1. Sr2PbO4-type SnCd2O4, -1.2% (100) biaxial strain: MACE-MPA-0 (machine-learned potential) E_strain 2.633 meV atom⁻¹, mean in-plane stress σ_∥ (positive = tensile) -2.704 GPa
2. TiCu2As2 (P-3m1), in the Cu2HfAs2 lattice: MACE-MPA-0 (machine-learned potential) (remark: without LO-TO splitting) top zone-centre optical mode 184 1/cm
3. LuLa3O6 (P3m1): DFT-PBEsol (remark: without LO-TO splitting) top zone-centre optical mode 546 1/cm
4. ordered Al0.5Ga1.5Te3 (P1): DFT-PBEsol (remark: doubtful) average electronic part of the relative permittivity 11.13, n_avg (long-wavelength limit, mean over directions) 3.336
5. VTi3Zr2O2 (Imm2), -1.2% [010] uniaxial strain: DFT (r2SCAN) atomic volume 14 Å³ per atom
6. La2RuSe (R-3m): DFT-PBEsol (remark: doubtful) Fermi-surface average of v_F 1.905 10⁵ m/s
7. CuNiZn2 (P4/mmm): PET-OMat-S (machine-learned potential) formation energy -0.2 eV/atom
8. GeSi3 (I-42d), -1.5% uniaxial strain along [100]: hybrid DFT (HSE06) calculated smallest direct gap 1.134 eV, E_strain 1.856 meV atom⁻¹, uniaxial stress (tension positive) -1.890 GPa
9. Y4BNS2 (P2/m): DFT-PBEsol wavenumber of the lowest-lying optical phonon at the Brillouin zone centre (negative if imaginary) 109.2 1/cm, dimensionless electron–phonon coupling λ_el-ph 0.208, electron mean free path at 300 K 11.29 nm
10. Ni5Co (P4/mmm), +1.6% [110] uniaxial strain: MACE-MPA-0 (machine-learned potential) atomic volume 11 Å³ per atom
11. MnCo (Pm-3m): DFT (r2SCAN) atomic volume 11 Å³ per atom
12. Al2NP (Pmn2_1), at p = 12 GPa: DFT (r2SCAN) wavenumber of the lowest-lying optical phonon at the Brillouin zone centre (negative if imaginary) 85.76 1/cm